DFT results

RPBE//r2SCAN+rVV10 predicts that the reaction NH3(g) → NH2* + H* (dissociative adsorption; NH2 goes to the Ga atom and H to the N atom) at two bonded surface atoms (bare Ga and bare N) on GaN (10-10) (clean, 1 Si in nearest like top-layer site not bonded to reaction site) (surface cell area 1.32 nm²) (remark: not checked against measurements) has a reaction energy relative to the separated reactants of -1.50 eV.
PBEsol ΔSCF on r2SCAN+rVV10 geometries gives a surface Hf atom (bonded to 6 O, and to C of the adsorbate; 0.8 Å below the adsorbate-free surface's top heavy atom) beside intact adsorbed AlMe3 on bare monoclinic HfO2(-111) (coverage 0.76 per nm²) (remark: its lab check passed, but had no case like this; less sure for a transition metal in a compound) a ΔBE(Hf 4f7/2) vs. the substrate peak of 0.01 eV.
r2SCAN ΔSCF on r2SCAN+rVV10 geometries predicts that a C atom (in C4H10O2Si; bonded to 3 H and C; one of 2 alike) of the adsorbed product of the step O-H* + O-Si(OEt)3* → (O)2Si(OEt)2* + EtOH (earlier: Si(OEt)4 binds at O-H and loses OEt as EtOH) on hydroxyl-covered (0001) face of alpha-Al<sub>2</sub>O<sub>3</sub> bearing 15.3 bridged OH groups per square nanometre (at a coverage of 0.73/nm²) (remark: its lab check passed, but had no case like this; the product may have lower forms) has a BE(C 1s) relative to E<sub>vac</sub> of the surface prior to adsorption (single-line experimental calibration) of 289.44 eV.
r2SCAN + Kubo-Greenwood on PBEsol geometries gives random substitution of aluminum by titanium in cubic RuAl in #221 (11.8 defects per 100 lattice sites, i.e. 24% of the Al sublattice, static lattice, directionally averaged) a ρ<sub>res</sub> of 33.9 μΩ cm and a ρ<sub>res</sub>/c (c = defect concentration) of 2.9 μΩ cm per % of sites.